monoclinic Mg2ZnCd3SeSTe4 (Cm, monoclinic)
functional: HSE06
remark: doubtful: it includes the strain energy of another functional's geometry
enthalpy of mixing ΔH_mix from the Cm end members Mg3Cd3SeSTe4 and Zn3Cd3SeSTe4: -3.020 meV atom⁻¹